With MACE-MPA-0 (machine-learned potential), we obtain for Ti2PtAu [P4/mmm] a Hill shear modulus of 45.82 GPa, a Hill-averaged Young's modulus of 125.9 GPa, a second-order elastic constant C11 of 197.6 GPa, a second-order elastic constant C12 of 130.8 GPa, a second-order elastic constant C13 of 152.2 GPa and a second-order elastic constant C33 of 248.5 GPa.

With PET-OMAD-S (machine-learned potential), we obtain for Zn4InHg3Al4 [I4mm] a Hill shear modulus of 14.00 GPa, a Hill-averaged Young's modulus of 39.08 GPa, a highest Γ-point phonon frequency of the simulation cell of 296.4 cm⁻¹, a mixing enthalpy with respect to P4/nmm ZnInAl and P4/nmm ZnHgAl of 3.578 meV per atom, a polycrystalline Poisson's ratio ν (Hill average) of 0.396 and a longitudinal sound velocity v_l (polycrystalline) of 3.155 km/s.

With PET-MAD-S 1.6 (machine-learned potential), we obtain for Rb3AgI2 [Immm] a Hill shear modulus of 4.79 GPa, a Hill-averaged Young's modulus of 12.13 GPa, a polycrystalline Poisson's ratio ν (Hill average) of 0.266, a longitudinal sound velocity v_l (polycrystalline) of 2.088 km/s, a shear sound speed (polycrystalline) of 1.179 km/s and a θ_D from elastic constants of 106.3 K.

With PET-OMAD-S+D3(BJ) (machine-learned potential), we obtain for Ba2SrCl6 [P-62m] a Hill shear modulus of 19.73 GPa, a Hill-averaged Young's modulus of 51.36 GPa, a second-order elastic constant C11 of 70.43 GPa, a second-order elastic constant C12 of 34.92 GPa, a second-order elastic constant C13 of 29.53 GPa and a second-order elastic constant C33 of 61.62 GPa.

Calculations on SnGe5S2Te4 [Cm] with PET-MAD-S 1.6 (machine-learned potential) yield a Hill shear modulus of 19.76 GPa, a Hill-averaged Young's modulus of 48.30 GPa, a polycrystalline Poisson's ratio ν (Hill average) of 0.222, a longitudinal sound velocity v_l (polycrystalline) of 3.185 km/s, a shear sound speed (polycrystalline) of 1.904 km/s and a θ_D from elastic constants of 209.6 K.

Calculations on GeSi4 [C2/m] with DFT-PBEsol yield a Hill shear modulus of 59.89 GPa, a Hill-averaged Young's modulus of 146.7 GPa, a polycrystalline Poisson's ratio ν (Hill average) of 0.225, an empirically estimated Vickers hardness of 9.043 GPa and a longitudinal sound velocity v_l (polycrystalline) of 7.505 km/s. As measured, Si0.8Ge0.2 (alloy, Fd-3m) has a Young's modulus of 141 GPa (polycrystal, n-type, ball milled, spark plasma sintered, nanoindentation), a Poisson's ratio of 0.235 (polycrystal, n-type, ball milled and hot pressed) and a nanoindentation hardness of 13.7 GPa (polycrystal, n-type, spark plasma sintered).

Calculations on SnSiC [P-3m1] with hybrid DFT (HSE06) yield a Hill shear modulus of 74.73 GPa, a Hill-averaged Young's modulus of 182.3 GPa, a second-order elastic constant C11 of 225.8 GPa, a second-order elastic constant C12 of 50.59 GPa, a second-order elastic constant C13 of 38.07 GPa and a second-order elastic constant C33 of 271.1 GPa.

With PET-OMat-S (machine-learned potential), we obtain for CaPb4Se4S [I4/m] a Hill shear modulus of 25.55 GPa, a Hill-averaged Young's modulus of 65.07 GPa, a second-order elastic constant C11 of 101.4 GPa, a second-order elastic constant C12 of 27.39 GPa, a second-order elastic constant C13 of 14.40 GPa and a second-order elastic constant C33 of 115.2 GPa.

With PET-MAD-S 1.6 (machine-learned potential), we obtain for CuLa2N2 [I4/mmm] a Hill shear modulus of 48.28 GPa, a Hill-averaged Young's modulus of 125.5 GPa, a second-order elastic constant C11 of 172.0 GPa, a second-order elastic constant C12 of 79.26 GPa, a second-order elastic constant C13 of 57.91 GPa and a second-order elastic constant C33 of 207.4 GPa.

Calculations on RbScGeCl6 [P312] with BLYP yield a Hill shear modulus of 5.42 GPa, a Hill-averaged Young's modulus of 14.31 GPa, a second-order elastic constant C11 of 28.39 GPa, a second-order elastic constant C12 of 16.85 GPa and a second-order elastic constant C13 of 7.96 GPa.

With SevenNet-0 (machine-learned potential), we obtain for Cd3SSeTe [Cm] a Hill shear modulus of 11.89 GPa, a Hill-averaged Young's modulus of 32.49 GPa, a polycrystalline Poisson's ratio ν (Hill average) of 0.366, a longitudinal sound velocity v_l (polycrystalline) of 3.288 km/s, a shear sound speed (polycrystalline) of 1.510 km/s and a θ_D from elastic constants of 162.0 K.

With PET-OMAD-S (machine-learned potential), we obtain for NbSi4C5 [I-4m2] a Hill shear modulus of 92.03 GPa, a Hill-averaged Young's modulus of 240.3 GPa, a second-order elastic constant C11 of 409.2 GPa, a second-order elastic constant C12 of 52.59 GPa, a second-order elastic constant C13 of 146.2 GPa and a second-order elastic constant C33 of 348.3 GPa.